Simulation summary

Ca3La2Pb3 in P63/mcm
functional: r2SCAN+rVV10
density: 6.13 g/cm³
energy above competing phases: 32 meV/atom
cohesive energy: 3.79 eV/atom
states at Fermi level: 0.16 per eV per atom

Na3LaBr6 in C2, monoclinic
functional: hybrid DFT (HSE06)
theoretical band gap: 5.56 eV

CsTlSe in F-43m, cubic
functional: hybrid DFT (HSE06)
volume: 53.6 Å³ per atom

Rb2ThI6 in Fm-3m, cubic
functional: r2SCAN+rVV10
density: 4.63 g/cm³
cohesive energy: 3.41 eV/atom

ZrIrSn in P-62c, hexagonal
functional: DFT-PBE
magnetic moment: 0.00 μB per atom

Li10Cu2BN5 in R-3m
functional: hybrid DFT (HSE06)
theoretical band gap: 1.05 eV

KFeCoAs2 in P21/m
functional: DFT (r2SCAN)
volume: 20.1 Å³ per atom

RbAu3Te2 in P-3m1, trigonal
functional: hybrid DFT (HSE06)
theoretical least direct gap: 2.52 eV

LiLu2NbO6 in P21, monoclinic
functional: hybrid DFT (HSE06)
volume: 12.1 Å³ per atom

N2S3O2 in C2/c, monoclinic
functional: r2SCAN+D4
magnetic moment: 0.00 μB per atom

RbMnAs in P4/nmm, tetragonal
functional: r2SCAN+rVV10
density: 4.58 g/cm³
energy above competing phases: -153 meV/atom
cohesive energy: 3.11 eV/atom

LiZnSb in F-43m
functional: r2SCAN+rVV10
bulk modulus: 49 GPa

Ba2NiTaO6 in R-3m
functional: DFT (r2SCAN)
remark: the magnetic order is undecided
largest atomic moment: 1.69 μB
magnetisation: 0.00 T
lead of parallel spins over the best other order: 0.0 meV per magnetic atom

LiScGeO4 in Imma, orthorhombic
functional: DFT-PBE
density: 4.15 g/cm³
energy above competing phases: 59 meV/atom
cohesive energy: 5.55 eV/atom

Ba5SrO2(CO4)2 in C2, monoclinic, gap: HSE06, wavelength: 589, thickness: 500
functional: r2SCAN with independent particles and HSE06's gap, where absorption reaches 1 per μm
photon energy at which absorption reaches 1 per μm: 5.67 eV

Ca3Ac2Ta2N6 in I4/mmm, tetragonal
functional: DFT (r2SCAN)
magnetic moment: 0.00 μB per atom

CsKCuP in Ama2, orthorhombic
functional: DFT (r2SCAN)
volume: 30.1 Å³ per atom

Lu10MgMn12C18 in I-43m
functional: DFT (r2SCAN)
density: 8.81 g/cm³
energy above competing phases: -10 meV/atom
cohesive energy: 5.75 eV/atom
states at Fermi level: 0.10 per eV per atom

PbO (plumbous oxide) in Pbcm, orthorhombic
functional: DFT-PBE
formation energy: -1.08 eV per atom
experimental value: formation enthalpy = -52.07 kcal/mol (yellow, orthorhombic, 298 K)

Zr6SiSb2 in P-62m, hexagonal
functional: DFT (r2SCAN)
density: 6.95 g/cm³
cohesive energy: 5.69 eV/atom
states at Fermi level: 0.309 per eV per atom

SrBi2S4 in Pnma
functional: r2SCAN+rVV10
volume: 25.7 Å³ per atom

KNi2F8 in P-1
functional: r2SCAN+rVV10
formation energy: -2.10 eV per atom

Sr3Pr4O9 in R3, rhombohedral
functional: DFT (r2SCAN)
remark: 4f levels left out
theoretical least direct gap: 3.74 eV

RbZn2(BO3)Cl2 in R32, rhombohedral
functional: r2SCAN+rVV10
formation energy: -2.06 eV per atom